First-principles data

Calculations on an O atom (bonded to 2 In and 1 Ga; 2.47 Å from the defect) at interstitial H (charge -1; as a hydroxyl; nearest metals Zn at 2.5 Å, Zn at 2.5 Å, In at 2.6 Å, Ga at 2.7 Å and Ga at 2.9 Å) in amorphous InGaZnO4 of low density (5.53 g/cm³) with HSE06 on r²SCAN geometries (remark: such values missed their lab check; a learned potential made the glass; metals trap two of the electrons, and in HSE06 such forms are almost never as stable as charge +1) yield an oxygen-17 quadrupolar coupling C_Q of 5.38 MHz.